DFT results

Calculations on the coherent twin boundary on (10-12) in Ti (P63/mmc) with PBEsol on r2SCAN geometries (remark: not checked against measurements) yield a fault energy per unit area of 337 mJ/m². With DD-r2SCAN, we obtain for Au on Si's site next to Te on Si's site in diamond cubic Si (Fd-3m) (net spin 1 μB at charge 0 and 0 μB at charge -1) (remark: such values missed their lab check) an E(q = 0, Req of q = -1) − E(q = 0, Req of q = 0) of 0.14 eV, an electron–phonon coupling strength (Huang–Rhys factor) in charge state 0, from the geometry of charge state -1 of 9.3, a 1D effective phonon energy ħΩ, charge 0, 0/-1 CCD of 16 meV, an E(q = -1, Req of q = 0) − E(q = -1, Req of q = -1) of 0.13 eV, an electron–phonon coupling strength (Huang–Rhys factor) in charge state -1, from the geometry of charge state 0 of 8.9 and a 1D effective phonon energy ħΩ, charge -1, 0/-1 CCD of 15 meV.